Relaxed structures from a DFT study of interstitial Ti inside the layer in free-standing monolayer TiS3

They can include metastable forms and reference structures, such as a clean host or a free molecule. Learned potentials proposed many of the starting structures, and made any amorphous part.

A slab (S144Ti49, charge -2), relaxed in HSE06:
193
Lattice="20.373 0 0 0 20.0266 0 0 0 22" pbc="T T F"
S 16.974 3.585 8.119
S 0.09 18.479 8.091
S 16.905 1.432 8.157
S 3.352 1.543 8.214
S 6.767 1.492 8.219
S 10.174 1.479 8.221
S 13.567 1.483 8.221
S 20.338 1.505 8.227
S 6.813 3.519 8.228
S 10.183 3.506 8.223
S 13.566 3.509 8.214
S 3.464 3.565 8.184
S 3.412 6.511 8.215
S 6.789 6.499 8.24
S 10.188 6.491 8.232
S 13.592 6.493 8.224
S 16.99 6.49 8.198
S 3.404 8.534 8.23
S 6.795 8.524 8.241
S 10.192 8.518 8.233
S 13.592 8.519 8.23
S 16.988 8.533 8.218
S 3.4 11.485 8.244
S 6.79 11.492 8.247
S 10.185 11.49 8.243
S 13.582 11.487 8.243
S 10.187 13.517 8.247
S 20.338 16.421 8.247
S 3.394 16.494 8.215
S 6.788 16.492 8.223
S 10.172 16.487 8.227
S 13.564 16.478 8.22
S 3.42 18.52 8.24
S 6.795 18.519 8.23
S 10.175 18.514 8.234
S 13.539 18.504 8.244
S 16.85 18.517 8.191
S 0.072 4.087 8.265
S 0.035 6.251 8.257
S 0.001 11.428 8.252
S 16.973 11.464 8.256
S 0.001 13.518 8.292
S 3.385 13.511 8.261
S 6.785 13.518 8.25
S 13.586 13.514 8.252
S 16.988 13.508 8.253
S 17.005 16.412 8.253
S 0.015 8.723 8.376
Ti 18.646 19.97 8.362
Ti 18.797 2.822 9.518
Ti 1.682 2.645 9.644
Ti 18.755 7.504 9.635
Ti 5.087 2.518 9.711
Ti 8.483 2.492 9.717
Ti 11.874 2.494 9.71
Ti 15.275 2.508 9.7
Ti 1.64 7.506 9.656
Ti 5.074 7.516 9.734
Ti 8.487 7.505 9.725
Ti 11.897 7.502 9.718
Ti 15.319 7.504 9.709
Ti 1.679 12.474 9.735
Ti 5.084 12.502 9.742
Ti 8.485 12.504 9.736
Ti 11.886 12.5 9.735
Ti 15.291 12.494 9.737
Ti 18.691 12.465 9.729
Ti 1.734 17.491 9.729
Ti 5.102 17.501 9.719
Ti 8.481 17.504 9.725
Ti 11.861 17.491 9.728
Ti 15.226 17.472 9.731
Ti 18.656 17.382 9.772
S 5.084 0 10.592
S 1.732 5.04 10.635
S 5.098 5.011 10.618
S 8.492 5 10.612
S 11.888 4.996 10.602
S 15.288 4.996 10.59
S 18.679 5.083 10.607
S 5.093 10.009 10.636
S 8.49 10.003 10.626
S 11.888 9.999 10.622
S 15.288 10.001 10.629
S 1.697 14.998 10.639
S 5.09 15.005 10.626
S 8.484 15.005 10.625
S 11.878 14.998 10.628
S 15.272 14.989 10.636
S 18.653 19.842 10.625
S 1.684 20.003 10.576
S 8.48 20.02 10.608
S 11.872 20.014 10.606
S 15.265 20.003 10.599
S 1.707 10.02 10.657
S 18.677 10.013 10.652
S 18.675 14.967 10.663
S 3.365 2.522 11.435
S 17.038 2.488 11.356
S 20.367 2.53 11.391
S 6.784 2.501 11.469
S 10.185 2.496 11.469
S 13.59 2.495 11.453
S 0.009 7.503 11.485
S 3.388 7.515 11.47
S 6.799 7.504 11.48
S 10.194 7.498 11.472
S 13.592 7.496 11.463
S 17 7.506 11.45
S 0.001 12.495 11.512
S 3.397 12.506 11.498
S 6.793 12.505 11.491
S 10.185 12.501 11.487
S 13.579 12.495 11.49
S 16.976 12.496 11.499
S 0.021 17.487 11.476
S 3.399 17.506 11.478
S 6.785 17.515 11.48
S 10.175 17.51 11.485
S 13.564 17.499 11.488
S 16.937 17.478 11.488
Ti 13.593 4.997 12.347
Ti 16.986 5.005 12.338
Ti 3.394 20.019 12.33
Ti 6.782 0 12.358
Ti 0.01 5.023 12.364
Ti 3.405 5.017 12.379
Ti 6.796 5.004 12.367
Ti 10.193 4.998 12.36
Ti 0.004 10.006 12.394
Ti 3.393 10.01 12.396
Ti 6.792 10.002 12.381
Ti 10.191 9.997 12.374
Ti 13.59 9.992 12.374
Ti 16.986 9.998 12.388
Ti 0.008 14.984 12.402
Ti 3.398 15.002 12.385
Ti 6.788 15.01 12.379
Ti 10.178 15.006 12.38
Ti 13.571 14.993 12.387
Ti 16.965 14.981 12.4
Ti 0.049 19.984 12.351
Ti 10.173 20.021 12.366
Ti 13.558 20.017 12.356
Ti 16.92 19.994 12.367
S 1.688 1.014 13.817
S 5.065 1.02 13.833
S 15.271 1.017 13.836
S 18.677 1.004 13.761
S 11.898 3.979 13.841
S 15.294 3.972 13.823
S 18.68 3.98 13.821
S 11.9 6.006 13.846
S 15.293 6 13.837
S 5.079 19.019 13.842
S 18.671 19.001 13.83
S 8.472 1.01 13.858
S 11.877 1.008 13.857
S 1.701 3.987 13.851
S 5.107 3.988 13.862
S 8.5 3.983 13.851
S 1.698 6.015 13.874
S 5.106 6.017 13.866
S 8.501 6.01 13.857
S 18.672 6.007 13.856
S 1.702 8.988 13.886
S 5.102 8.987 13.876
S 8.494 8.986 13.868
S 11.886 8.979 13.865
S 15.278 8.971 13.867
S 18.678 8.983 13.884
S 1.704 11.016 13.9
S 5.108 11.015 13.883
S 8.499 11.013 13.868
S 11.889 11.006 13.865
S 15.275 10.999 13.879
S 18.672 11.01 13.892
S 1.708 13.992 13.893
S 5.097 13.999 13.878
S 8.483 13.998 13.874
S 11.871 13.99 13.878
S 15.263 13.98 13.888
S 18.672 13.991 13.909
S 1.701 16.019 13.881
S 5.094 16.027 13.871
S 8.485 16.025 13.87
S 11.876 16.018 13.873
S 15.268 16.008 13.882
S 18.671 16.018 13.87
S 1.707 19.011 13.851
S 8.475 19.01 13.855
S 11.873 19.007 13.856
S 15.257 19.013 13.865

A slab (S144Ti49, net moment 2 μB), relaxed in r2SCAN+rVV10:
193
Lattice="20.407 0 0 0 20.027 0 0 0 22" pbc="T T F"
S 18.849 15.071 6.807
Ti 18.855 15.201 8.886
S 16.987 1.487 9.441
S 20.401 3.415 9.404
S 17.009 6.508 9.441
S 20.364 11.583 9.421
S 16.917 16.575 9.45
S 20.398 1.377 9.507
S 3.408 1.458 9.454
S 6.807 1.469 9.472
S 10.202 1.479 9.476
S 13.593 1.478 9.48
S 3.391 3.492 9.466
S 6.793 3.503 9.465
S 10.198 3.513 9.469
S 13.602 3.512 9.465
S 17.003 3.532 9.491
S 0.003 6.492 9.451
S 3.409 6.483 9.459
S 6.81 6.483 9.467
S 10.209 6.488 9.467
S 13.608 6.492 9.463
S 0.015 8.531 9.457
S 3.415 8.518 9.462
S 6.81 8.518 9.471
S 10.205 8.522 9.47
S 13.606 8.526 9.457
S 17.013 8.554 9.471
S 3.392 11.495 9.498
S 6.804 11.49 9.481
S 10.211 11.497 9.475
S 13.625 11.509 9.482
S 17.054 11.535 9.462
S 3.468 13.527 9.509
S 6.829 13.525 9.496
S 10.216 13.532 9.484
S 13.616 13.543 9.473
S 0.187 13.618 9.516
S 17.013 13.613 9.463
S 3.366 16.483 9.528
S 6.785 16.492 9.495
S 10.186 16.504 9.49
S 13.571 16.511 9.515
S 20.325 17.075 9.53
S 3.273 18.511 9.515
S 6.753 18.526 9.474
S 10.186 18.538 9.471
S 13.624 18.544 9.477
S 17.114 18.628 9.575
Ti 18.711 7.512 10.947
Ti 1.691 2.462 10.952
Ti 5.097 2.483 10.965
Ti 8.499 2.495 10.971
Ti 11.898 2.502 10.974
Ti 15.301 2.501 10.968
Ti 18.701 2.477 10.952
Ti 1.706 7.5 10.955
Ti 5.108 7.497 10.967
Ti 8.509 7.5 10.971
Ti 11.91 7.507 10.966
Ti 15.314 7.514 10.952
Ti 1.757 12.517 11.027
Ti 5.13 12.497 10.997
Ti 8.515 12.505 10.986
Ti 11.908 12.515 10.977
Ti 15.303 12.543 10.984
Ti 18.726 12.55 10.995
Ti 5.097 17.514 10.995
Ti 8.489 17.523 10.983
Ti 11.88 17.537 10.987
Ti 15.25 17.547 11.027
Ti 1.748 17.491 11.102
Ti 18.614 17.565 11.148
S 1.696 4.984 11.838
S 18.711 4.992 11.838
S 11.896 -0.002 11.876
S 5.101 4.99 11.854
S 8.503 4.997 11.862
S 11.904 5.003 11.862
S 15.307 5.004 11.854
S 1.71 10.015 11.862
S 5.113 10.001 11.874
S 8.512 10.004 11.872
S 11.913 10.01 11.863
S 15.32 10.023 11.852
S 18.724 10.027 11.852
S 1.701 15.03 11.917
S 5.098 15.007 11.901
S 8.501 15.012 11.883
S 11.903 15.017 11.881
S 15.301 15.025 11.89
S 18.716 15.044 11.89
S 1.663 19.973 11.863
S 5.085 20.004 11.87
S 8.493 20.017 11.869
S 15.297 20.024 11.889
S 18.725 19.998 11.881
S 3.388 2.476 12.726
S 6.794 2.49 12.735
S 10.197 2.497 12.741
S 13.601 2.503 12.741
S 17.007 2.486 12.732
S 20.402 2.481 12.727
S 0.003 7.505 12.718
S 3.401 7.495 12.727
S 6.806 7.496 12.737
S 10.21 7.503 12.736
S 13.616 7.51 12.726
S 17.016 7.51 12.719
S 13.619 12.513 12.745
S 17.018 12.523 12.742
S 0.011 12.52 12.755
S 3.421 12.505 12.778
S 6.818 12.504 12.763
S 10.218 12.509 12.751
S 3.429 17.494 12.813
S 6.791 17.511 12.758
S 10.188 17.518 12.756
S 13.576 17.526 12.773
S 16.923 17.497 12.83
S 20.394 17.54 12.826
Ti -0.001 4.995 13.608
Ti 3.395 4.99 13.612
Ti 6.8 4.994 13.627
Ti 10.204 5.001 13.631
Ti 13.609 5.006 13.625
Ti 17.011 5.002 13.612
Ti 0.007 10.002 13.628
Ti 3.409 9.993 13.638
Ti 6.814 9.995 13.642
Ti 10.215 10.002 13.636
Ti 13.617 10.004 13.625
Ti 17.018 10.006 13.619
Ti 10.202 15.01 13.65
Ti 3.396 20.013 13.642
Ti 6.795 20.02 13.637
Ti 10.189 20.024 13.643
Ti 13.584 0.009 13.653
Ti 16.989 -0.002 13.66
Ti 0.008 15.021 13.685
Ti 3.418 15.004 13.688
Ti 6.812 15.006 13.66
Ti 13.591 15.007 13.656
Ti 16.984 15.001 13.673
Ti 20.404 20.018 13.685
S 1.702 1.021 15.144
S 5.09 1.014 15.137
S 8.487 1.014 15.141
S 11.884 1.022 15.148
S 1.696 3.979 15.115
S 5.094 3.974 15.118
S 8.503 3.98 15.129
S 11.912 3.989 15.13
S 15.316 3.988 15.118
S 18.71 3.985 15.114
S 1.695 6.012 15.109
S 5.09 6.007 15.122
S 8.496 6.014 15.13
S 11.905 6.023 15.128
S 15.313 6.022 15.122
S 18.711 6.019 15.11
S 1.706 8.975 15.13
S 5.111 8.969 15.135
S 8.52 8.979 15.139
S 11.924 8.986 15.131
S 15.322 8.982 15.116
S 18.714 8.984 15.122
S 1.705 11.009 15.138
S 5.108 11.003 15.147
S 8.515 11.014 15.141
S 11.92 11.02 15.13
S 15.32 11.015 15.13
S 18.714 11.018 15.129
S 5.094 19.007 15.14
S 8.489 19.006 15.142
S 15.291 1.028 15.153
S 18.691 1.025 15.153
S 1.703 13.985 15.176
S 5.116 13.979 15.17
S 8.51 13.992 15.159
S 11.901 13.992 15.157
S 15.296 13.974 15.156
S 18.704 13.986 15.16
S 1.702 16.02 15.193
S 5.117 16.013 15.185
S 8.509 16.027 15.156
S 11.897 16.027 15.153
S 15.287 16.008 15.18
S 18.69 16.02 15.175
S 1.707 19.013 15.172
S 11.889 19.014 15.151
S 15.291 19.021 15.156
S 18.69 19.016 15.173

A slab (S144Ti49, net moment 2 μB), relaxed in HSE06:
193
Lattice="20.373 0 0 0 20.0266 0 0 0 22" pbc="T T F"
S 18.843 15.026 6.792
Ti 18.84 15.199 8.861
S 16.909 16.585 9.438
S 3.398 1.459 9.515
S 6.796 1.471 9.534
S 10.189 1.482 9.54
S 16.951 1.495 9.509
S 20.363 3.414 9.473
S 3.381 3.484 9.53
S 6.78 3.496 9.529
S 10.181 3.506 9.537
S 13.58 3.505 9.534
S 0.002 6.495 9.519
S 3.402 6.488 9.524
S 6.798 6.488 9.533
S 10.191 6.493 9.534
S 13.584 6.497 9.531
S 16.979 6.516 9.506
S 0.013 8.524 9.521
S 3.407 8.513 9.528
S 6.797 8.512 9.536
S 10.187 8.517 9.537
S 13.581 8.522 9.526
S 16.982 8.545 9.536
S 6.794 11.495 9.549
S 10.198 11.503 9.545
S 17.025 11.561 9.527
S 20.326 11.588 9.502
S 16.986 13.609 9.527
S 13.546 16.52 9.532
S 6.735 18.519 9.537
S 10.16 18.533 9.538
S 13.57 18.54 9.49
S 20.356 1.385 9.567
S 13.574 1.48 9.554
S 16.973 3.523 9.558
S 3.383 11.504 9.564
S 13.607 11.52 9.556
S 3.461 13.526 9.576
S 6.816 13.52 9.561
S 10.199 13.529 9.552
S 13.592 13.544 9.552
S 0.185 13.613 9.577
S 3.37 16.486 9.585
S 6.779 16.496 9.559
S 10.177 16.512 9.556
S 20.311 17.06 9.592
S 3.266 18.501 9.578
S 17.123 18.607 9.56
Ti 1.683 2.457 10.999
Ti 5.086 2.479 11.012
Ti 8.486 2.492 11.02
Ti 11.881 2.5 11.028
Ti 15.273 2.5 11.028
Ti 18.665 2.474 11.005
Ti 1.702 7.5 11.006
Ti 5.098 7.496 11.017
Ti 8.493 7.5 11.022
Ti 11.888 7.506 11.019
Ti 15.285 7.513 11.008
Ti 18.68 7.512 11.001
Ti 5.12 12.499 11.048
Ti 8.503 12.506 11.038
Ti 11.889 12.518 11.033
Ti 15.274 12.55 11.047
Ti 18.693 12.562 11.044
Ti 5.082 17.511 11.042
Ti 8.492 17.523 11.031
Ti 11.914 17.539 11.028
Ti 15.248 17.556 11.05
Ti 1.748 12.522 11.073
Ti 1.708 17.481 11.129
Ti 18.506 17.546 11.178
S 11.885 0.005 11.927
S 15.276 0.015 11.941
S 1.691 4.986 11.889
S 5.091 4.989 11.904
S 8.488 4.997 11.914
S 11.884 5.005 11.916
S 15.279 5.008 11.909
S 18.679 4.996 11.891
S 1.707 10.016 11.914
S 5.103 10.001 11.926
S 8.496 10.003 11.925
S 11.891 10.008 11.918
S 15.292 10.021 11.908
S 18.691 10.026 11.905
S 5.089 15.004 11.949
S 8.489 15.007 11.932
S 11.892 15.009 11.932
S 15.279 15.005 11.946
S 18.671 15.031 11.941
S 1.654 19.972 11.91
S 5.075 20.005 11.917
S 8.48 20.02 11.919
S 18.672 19.999 11.926
S 1.693 15.024 11.967
S 3.379 2.473 12.761
S 6.781 2.49 12.772
S 10.179 2.499 12.781
S 13.576 2.511 12.787
S 16.98 2.496 12.778
S 20.366 2.48 12.765
S 0.004 7.506 12.759
S 3.394 7.495 12.767
S 6.792 7.496 12.777
S 10.191 7.503 12.778
S 13.591 7.51 12.77
S 16.987 7.51 12.76
S 0.011 12.522 12.795
S 3.415 12.505 12.815
S 6.807 12.503 12.802
S 10.199 12.507 12.793
S 13.594 12.505 12.793
S 16.992 12.516 12.787
S 3.422 17.492 12.837
S 6.778 17.511 12.789
S 10.165 17.519 12.783
S 13.531 17.522 12.816
S 20.35 17.531 12.845
S 16.912 17.497 12.892
Ti -0.002 4.994 13.648
Ti 13.566 0.006 13.691
Ti 16.956 0.003 13.703
Ti 3.388 4.987 13.65
Ti 6.787 4.992 13.665
Ti 10.185 4.999 13.672
Ti 13.584 5.006 13.67
Ti 16.982 5.002 13.655
Ti 0.006 10.003 13.668
Ti 3.402 9.994 13.678
Ti 6.801 9.995 13.683
Ti 10.197 10.001 13.678
Ti 13.593 10.002 13.669
Ti 16.988 10.004 13.661
Ti 0.001 15.024 13.72
Ti 3.41 15.01 13.721
Ti 6.802 15.01 13.694
Ti 10.19 15.014 13.683
Ti 13.571 15.009 13.697
Ti 16.952 14.996 13.719
Ti 3.384 20.005 13.673
Ti 6.783 20.016 13.672
Ti 10.178 20.021 13.677
Ti 20.359 20.008 13.708
S 1.692 3.981 15.139
S 5.083 3.976 15.143
S 15.289 3.993 15.146
S 18.678 3.991 15.142
S 1.693 6.005 15.134
S 5.08 6 15.145
S 18.681 6.015 15.136
S 15.296 8.985 15.146
S 18.684 8.986 15.147
S 1.695 1.009 15.157
S 5.077 1.006 15.153
S 8.471 1.007 15.161
S 11.861 1.018 15.171
S 15.263 1.025 15.189
S 18.666 1.021 15.175
S 8.486 3.983 15.154
S 11.888 3.993 15.159
S 8.479 6.008 15.155
S 11.882 6.018 15.156
S 15.288 6.018 15.151
S 1.701 8.981 15.155
S 5.1 8.974 15.161
S 8.502 8.984 15.166
S 11.9 8.988 15.16
S 1.701 11.005 15.164
S 5.098 10.999 15.173
S 8.499 11.009 15.168
S 11.899 11.013 15.161
S 15.295 11.009 15.158
S 18.683 11.011 15.157
S 1.7 13.995 15.196
S 5.106 13.987 15.189
S 8.493 14 15.178
S 11.874 13.996 15.181
S 15.265 13.976 15.194
S 18.676 13.987 15.187
S 1.697 16.02 15.208
S 5.108 16.012 15.204
S 8.497 16.026 15.174
S 11.88 16.022 15.176
S 15.264 16.002 15.199
S 18.659 16.012 15.198
S 1.694 19.01 15.183
S 5.079 19.009 15.16
S 8.475 19.008 15.161
S 11.871 19.019 15.173
S 15.265 19.026 15.177
S 18.657 19.022 15.196

A slab (S144Ti49, charge +2, net moment 2 μB), relaxed in HSE06:
193
Lattice="20.373 0 0 0 20.0266 0 0 0 22" pbc="T T F"
S 0.663 1.812 7.781
S 0.233 18.56 8.124
S 3.552 3.585 8.307
S 16.774 3.522 8.429
S 0.018 6.589 8.445
S 6.88 1.506 8.53
S 10.234 1.473 8.538
S 13.63 1.468 8.516
S 17.152 1.521 8.54
S 3.624 1.567 8.499
S 6.876 3.53 8.515
S 20.266 3.576 8.474
S 3.415 6.531 8.509
S 6.805 6.511 8.508
S 10.197 6.489 8.524
S 13.593 6.495 8.517
S 16.993 6.52 8.516
S 6.825 8.533 8.512
S 10.2 8.512 8.525
S 13.569 8.518 8.523
S 16.948 8.542 8.481
S 0.001 8.613 8.51
S 3.427 8.552 8.468
S 3.392 11.501 8.511
S 6.793 11.497 8.515
S 10.183 11.49 8.53
S 13.568 11.49 8.532
S 16.956 11.483 8.54
S 20.357 11.537 8.485
S 3.409 13.522 8.512
S 6.804 13.519 8.525
S 10.191 13.513 8.533
S 13.576 13.512 8.542
S 16.967 13.504 8.519
S 20.37 13.559 8.54
S 3.384 16.47 8.45
S 6.802 16.487 8.507
S 10.175 16.487 8.546
S 3.507 18.487 8.507
S 6.834 18.511 8.533
S 10.201 18.511 8.547
S 10.206 3.497 8.552
S 13.513 3.489 8.566
S 16.866 16.426 8.579
S 13.526 16.479 8.557
S 20.237 16.583 8.557
S 16.977 18.445 8.571
S 13.577 18.503 8.565
Ti 20.246 0.48 9.61
Ti 1.852 2.751 9.779
Ti 1.743 17.442 9.934
Ti 8.535 2.498 10.028
Ti 11.88 2.469 10.044
Ti 15.225 2.474 10.021
Ti 5.198 2.568 10.002
Ti 5.119 7.538 9.985
Ti 8.505 7.509 10.008
Ti 11.887 7.5 10.012
Ti 15.273 7.521 9.998
Ti 1.717 7.575 9.95
Ti 18.675 7.584 9.959
Ti 1.7 12.516 9.987
Ti 5.102 12.505 9.997
Ti 8.491 12.501 10.012
Ti 11.874 12.496 10.022
Ti 15.261 12.493 10.022
Ti 18.664 12.503 10
Ti 5.133 17.468 9.996
Ti 8.497 17.495 10.023
Ti 11.858 17.494 10.046
Ti 18.455 2.827 10.078
Ti 18.524 17.386 10.119
Ti 15.206 17.463 10.056
S 1.716 5.071 10.816
S 1.728 19.788 10.788
S 5.131 5.022 10.874
S 8.514 5 10.913
S 11.895 4.99 10.921
S 15.279 4.999 10.9
S 18.696 5.138 10.859
S 1.706 10.035 10.889
S 5.104 10.015 10.895
S 8.496 10.002 10.908
S 11.882 9.996 10.915
S 15.27 10.003 10.911
S 18.671 10.03 10.899
S 1.698 14.999 10.888
S 5.102 15.001 10.899
S 8.488 15.005 10.918
S 11.871 14.997 10.937
S 15.246 14.976 10.949
S 18.638 14.97 10.939
S 18.552 19.689 10.946
S 5.093 20.019 10.869
S 8.493 20.015 10.912
S 11.879 20.005 10.934
S 15.271 19.989 10.942
S 0.008 2.171 11.411
S 3.373 2.528 11.658
S 3.406 7.529 11.729
S 16.982 7.531 11.747
S 0.017 7.571 11.728
S 0.009 17.436 11.743
S 3.409 17.477 11.739
S 6.818 2.497 11.783
S 10.201 2.489 11.807
S 13.589 2.481 11.802
S 16.925 2.474 11.817
S 6.8 7.508 11.76
S 10.194 7.497 11.775
S 13.586 7.497 11.769
S 0 12.511 11.757
S 3.397 12.513 11.755
S 6.79 12.505 11.768
S 10.178 12.498 11.782
S 13.567 12.489 11.787
S 16.967 12.491 11.778
S 6.792 17.513 11.775
S 10.173 17.508 11.803
S 13.549 17.492 11.822
S 16.874 17.417 11.866
Ti 3.422 5.038 12.601
Ti 16.965 5.054 12.645
Ti 0.026 5.185 12.581
Ti 3.446 19.99 12.618
Ti 6.812 5.013 12.662
Ti 10.197 5.007 12.685
Ti 13.582 5.013 12.676
Ti 0.007 10.033 12.657
Ti 3.406 10.02 12.652
Ti 6.797 10.007 12.665
Ti 10.186 10 12.677
Ti 13.575 9.996 12.679
Ti 16.97 10.01 12.668
Ti 16.937 14.945 12.723
Ti -0.001 14.973 12.67
Ti 3.402 14.99 12.657
Ti 6.789 14.996 12.672
Ti 10.17 14.989 12.692
Ti 13.55 14.968 12.712
Ti 16.894 19.942 12.747
Ti 20.361 19.86 12.667
Ti 6.807 20.016 12.655
Ti 10.175 20.011 12.694
Ti 13.545 20 12.702
S 1.682 0.984 14.007
S 1.658 4.008 13.992
S 18.758 4.007 13.984
S 5.06 1.01 14.108
S 18.693 0.955 14.079
S 5.065 3.999 14.108
S 1.737 6.029 14.12
S 5.097 6.022 14.119
S 15.289 6.04 14.142
S 1.699 8.999 14.122
S 5.088 8.997 14.141
S 18.687 8.989 14.122
S 5.098 11.02 14.144
S 1.705 13.981 14.146
S 1.691 16.003 14.138
S 5.082 16.013 14.144
S 1.727 18.985 14.124
S 5.082 19.011 14.125
S 8.463 0.998 14.167
S 11.868 0.995 14.183
S 15.263 0.977 14.208
S 8.488 3.999 14.165
S 11.907 3.996 14.17
S 15.331 4.018 14.152
S 8.495 6.022 14.157
S 11.896 6.02 14.165
S 18.686 6.024 14.157
S 8.482 8.991 14.156
S 11.881 8.984 14.162
S 15.285 8.985 14.156
S 1.708 11.021 14.151
S 8.49 11.013 14.156
S 11.884 11.006 14.163
S 15.278 11.006 14.16
S 18.676 11.01 14.16
S 15.248 13.939 14.198
S 5.086 13.991 14.153
S 8.467 13.983 14.168
S 11.852 13.971 14.19
S 18.682 13.964 14.184
S 8.471 16.007 14.169
S 11.86 15.994 14.187
S 15.252 15.961 14.214
S 18.669 15.986 14.153
S 8.464 19 14.161
S 11.859 18.997 14.187
S 15.231 18.977 14.219
S 18.67 18.957 14.203

A slab (S144Ti49, charge +2), relaxed in rev-vdW-DF2:
193
Lattice="20.3789 0 0 0 19.9702 0 0 0 22" pbc="T T F"
S 0 1.445 7.989
S 0 18.506 7.989
S 3.468 1.494 8.21
S 16.91 1.494 8.209
S 3.478 3.551 8.22
S 16.901 3.551 8.219
S 0 6.451 8.228
S 3.405 6.462 8.244
S 16.974 6.461 8.244
S 0 8.518 8.243
S 3.406 8.515 8.245
S 16.973 8.515 8.245
S 0 11.433 8.244
S 3.407 11.436 8.246
S 16.973 11.436 8.246
S 0 13.5 8.228
S 3.405 13.49 8.244
S 16.974 13.49 8.244
S 3.478 16.4 8.219
S 16.9 16.4 8.219
S 3.47 18.457 8.21
S 16.911 18.457 8.209
S 6.824 1.462 8.271
S 10.189 1.462 8.277
S 13.553 1.462 8.271
S 6.837 3.52 8.27
S 10.19 3.519 8.281
S 13.542 3.52 8.269
S 6.798 6.455 8.259
S 10.189 6.454 8.263
S 13.58 6.455 8.259
S 6.803 8.509 8.257
S 10.189 8.508 8.263
S 13.576 8.509 8.257
S 6.803 11.442 8.257
S 10.19 11.444 8.264
S 13.576 11.442 8.257
S 6.799 13.497 8.26
S 10.19 13.498 8.264
S 13.581 13.497 8.259
S 6.837 16.431 8.27
S 10.189 16.433 8.282
S 13.541 16.432 8.27
S 6.826 18.489 8.272
S 10.19 18.49 8.278
S 13.555 18.49 8.271
S 0 3.528 8.377
S 0 16.423 8.377
Ti 1.832 2.504 9.709
Ti 18.546 2.504 9.709
Ti 1.701 7.487 9.727
Ti 18.677 7.487 9.727
Ti 1.702 12.464 9.727
Ti 18.678 12.464 9.727
Ti 1.833 17.446 9.709
Ti 18.546 17.446 9.709
Ti 5.164 2.503 9.764
Ti 8.513 2.492 9.782
Ti 11.866 2.492 9.781
Ti 15.215 2.503 9.763
Ti 5.104 7.488 9.751
Ti 8.496 7.484 9.763
Ti 11.883 7.484 9.762
Ti 15.274 7.488 9.751
Ti 5.105 12.464 9.751
Ti 8.496 12.468 9.763
Ti 11.883 12.468 9.763
Ti 15.275 12.464 9.751
Ti 5.164 17.448 9.764
Ti 15.215 17.449 9.764
Ti 8.513 17.46 9.782
Ti 11.866 17.46 9.782
Ti 0 19.96 9.845
S 1.705 4.973 10.632
S 18.674 4.973 10.632
S 1.699 9.976 10.638
S 5.1 9.976 10.648
S 15.279 9.976 10.648
S 18.68 9.976 10.638
S 1.705 14.979 10.632
S 18.674 14.978 10.632
S 2.098 19.962 10.601
S 18.28 19.961 10.601
S 5.112 4.986 10.653
S 8.497 4.986 10.67
S 11.882 4.986 10.67
S 15.267 4.986 10.653
S 8.494 9.976 10.658
S 11.886 9.976 10.658
S 5.112 14.966 10.654
S 8.497 14.966 10.67
S 11.882 14.966 10.67
S 15.267 14.966 10.654
S 5.166 19.961 10.685
S 8.508 19.961 10.673
S 11.871 19.961 10.673
S 15.213 19.961 10.685
S 0 2.172 11.338
S 0 17.779 11.338
S 3.423 2.508 11.544
S 16.956 2.508 11.544
S 0 7.49 11.513
S 3.392 7.48 11.521
S 6.793 7.482 11.541
S 10.189 7.481 11.548
S 13.586 7.482 11.541
S 16.986 7.481 11.521
S 0 12.461 11.513
S 3.393 12.471 11.521
S 6.793 12.47 11.541
S 10.19 12.47 11.548
S 13.586 12.47 11.541
S 16.986 12.471 11.521
S 3.423 17.444 11.544
S 16.956 17.444 11.544
S 6.802 2.494 11.57
S 10.19 2.492 11.576
S 13.577 2.495 11.57
S 6.802 17.457 11.571
S 10.189 17.46 11.576
S 13.577 17.457 11.571
Ti 3.413 5.003 12.425
Ti 16.966 5.003 12.425
Ti 0 5.074 12.369
Ti 0 9.976 12.419
Ti 3.399 9.976 12.421
Ti 6.796 9.976 12.438
Ti 10.19 9.976 12.444
Ti 13.583 9.976 12.438
Ti 16.98 9.976 12.421
Ti 0 14.877 12.369
Ti 3.413 14.948 12.425
Ti 16.966 14.948 12.425
Ti 6.803 4.994 12.452
Ti 10.189 4.994 12.459
Ti 13.576 4.994 12.452
Ti 6.803 14.957 12.452
Ti 10.19 14.958 12.459
Ti 13.576 14.957 12.452
Ti 0 19.96 12.547
Ti 3.513 19.961 12.544
Ti 6.842 19.961 12.469
Ti 10.189 19.961 12.466
Ti 13.537 19.961 12.469
Ti 16.866 19.961 12.544
S 1.65 3.951 13.837
S 18.728 3.95 13.837
S 1.651 16.001 13.837
S 18.728 16.001 13.837
S 5.073 3.97 13.938
S 15.306 3.97 13.938
S 1.704 6.002 13.935
S 5.097 6.024 13.937
S 15.281 6.024 13.937
S 18.675 6.001 13.935
S 1.696 8.949 13.917
S 5.088 8.949 13.927
S 8.489 8.949 13.939
S 11.89 8.949 13.939
S 15.291 8.949 13.927
S 18.683 8.949 13.916
S 1.696 11.002 13.917
S 5.088 11.002 13.927
S 8.489 11.003 13.939
S 11.89 11.003 13.939
S 15.291 11.002 13.927
S 18.683 11.002 13.917
S 5.097 13.928 13.937
S 15.282 13.928 13.937
S 18.675 13.95 13.935
S 1.704 13.95 13.935
S 5.073 15.982 13.938
S 15.306 15.982 13.938
S 1.745 1.02 13.984
S 5.167 1.023 14.011
S 8.513 1.019 13.972
S 11.866 1.019 13.972
S 15.211 1.023 14.01
S 18.634 1.02 13.984
S 8.486 3.968 13.957
S 11.893 3.968 13.957
S 8.492 6.023 13.952
S 11.887 6.023 13.952
S 8.492 13.929 13.952
S 11.888 13.929 13.952
S 8.486 15.984 13.957
S 11.893 15.984 13.957
S 1.746 18.932 13.985
S 5.167 18.93 14.011
S 8.513 18.933 13.972
S 11.866 18.933 13.972
S 15.212 18.93 14.011
S 18.634 18.932 13.985
